Compound & System & Functional & Remark & Result \\
\hline
SiCl(CH₃)₃* → Si(CH₃)₃* + Cl* on Ru(0001) & - & RPBE//rev-vdW-DF2 & not checked against measurements & reaction energy (each species adsorbed separately) -0.53 eV \\
Al(CH₃)₃I* → Al(CH₃)₃* + I* on Mo(111) & - & r2SCAN+rVV10//rev-vdW-DF2 & this method puts whole depositions too far uphill & reaction energy (each species adsorbed separately) -2.41 eV \\
hydroxylated monoclinic HfO2(-111), with 2.3 terminal OH and 2.3 bridging OH per nm² & reaction O-H* + Ir(acac)3 → O-Ir(acac)2* + Hacac (first ligand exchange), 1.31 nm² cell & RPBE//r2SCAN+rVV10 & not checked against measurements; a structure isn't fully relaxed & reaction energy (from the separated reactants to the separated products) 1.97 eV; reaction energy (from the separated reactants to the separated products, at the best site found) 0.63 eV; reaction energy (from the separated reactants to the adsorbed products, before desorption) 1.94 eV \\
AlCl₂F(a) → AlCl₂(a) + F(a) on the Al-terminated (110) face of Al₃Ta & - & r2SCAN+rVV10//rev-vdW-DF2 & this method puts whole depositions too far uphill & reaction energy (each species adsorbed separately) 0.84 eV \\
a-SiO₂ & reaction Si-O + H2O → Si-OH + H-O of one molecule with one Si-O bond, lowest found in a search over such bonds & r2SCAN+rVV10 & this method missed its lab check on reaction energies; a learned potential made the glass & reaction energy (from the free gas and the empty glass, negative if favourable) -0.89 eV \\
bare TiN(100) slab & reaction MoOF4 → MoOF3* + F* at a full inhibitor layer of aniline (bound by aniline → C6H6N* + ½ H2; 4.5 per nm²), 1.78 nm² cell & optB88-vdW//r2SCAN+rVV10 & not checked against measurements; other bonds change too; the inhibitors move aside, over an unknown barrier & reaction energy (from the separated reactants to the adsorbed products) -3.04 eV \\
HCHO* → HCO* + H* on Rh(111) & - & rev-vdW-DF2 & not checked against measurements & reaction energy (each species adsorbed separately) -0.52 eV \\
clean W(110) surface & reaction Ru(acac)2(CO)2 → C12H13O6Ru* + H* (by C-H scission; Ru(acac)2(CO)2 = bis(acetylacetonato)dicarbonylruthenium), 1.48 nm² cell & optB88-vdW//r2SCAN+rVV10 & not checked against measurements & reaction energy (from the separated reactants to the adsorbed products) -4.37 eV \\
Si(001)-(2×1)-Cl surface & reaction SiH4(g) + Cl* → SiH3* + HCl(g) (exchange with a surface group; the two bonds swap partners) at a surface Si atom, 2.36 nm² cell & ωB97M-V//r2SCAN+rVV10 & not checked against measurements; other bonds change too & reaction energy (from the separated reactants to the separated products) 0.60 eV; reaction energy (from the separated reactants to the adsorbed products, before desorption) 0.67 eV \\
the reaction Cu(Me-amd)* → Cu(CH3NC(CH3)NCH2)* + H* on Al-terminated θ-CuAl2(001) & Me-amd: N,N'-dimethylacetamidinate & optB88-vdW//rev-vdW-DF2 & this method puts whole depositions too far uphill & reaction energy (each species adsorbed separately) 0.12 eV \\
the reaction Ti(Cp)* → Ti(cyclo[CCHCHCHCH])* + H* on Si-terminated C54-TiSi2(111) & - & optB88-vdW//rev-vdW-DF2 & this method puts whole depositions too far uphill & reaction energy (each species adsorbed separately) 0.61 eV \\
AlH₃I(ads) → AlH₂I(ads) + H(ads) on Al-terminated γ-TiAl(110) & - & r2SCAN+rVV10//rev-vdW-DF2 & this method puts whole depositions too far uphill; a bond is so stretched that an adsorbate may be little more than its pieces; the slab's lower magnetic state isn't used & reaction energy (each species adsorbed separately) -0.32 eV \\
reaction Al(EtCp)Cl* → AlCl* + (EtCp)* on Al/Ni-terminated NiAl(110) & - & optB88-vdW//rev-vdW-DF2 & this method puts whole depositions too far uphill & reaction energy (each species adsorbed separately) 0.46 eV \\
the reaction CF3C(O)O* → CF3CO* + O* on Ir(111) & - & rev-vdW-DF2 & not checked against measurements & reaction energy (each species adsorbed separately) 0.32 eV \\
otherwise bare GaAs(110) & reaction C2H5* → H* + C2H4(g) (β-hydride elimination; the group's β H atom goes to a surface As atom that is bonded to its site) at two bonded surface atoms (Ga-C2H5 and bare As), 1.35 nm² cell & HSE06-D3(BJ)//r2SCAN+rVV10 & not checked against measurements & reaction energy (to the separated products) 1.60 eV; reaction energy (to the adsorbed products, before desorption) 1.04 eV; desorption energy of the gaseous product 0.56 eV \\
a-MoO₃ with 4.1 OH/nm² (Mo native oxide model) & reaction O-H* + HfCp2Me2 → O-Hf(C5H5)2Me* + CH4 (HfCp2Me2 = bis(cyclopentadienyl)dimethylhafnium), 1.46 nm² cell & r2SCAN+rVV10 & not checked against measurements; one patch of a glass that a learned potential made & reaction energy (from the separated reactants to the separated products) -2.79 eV \\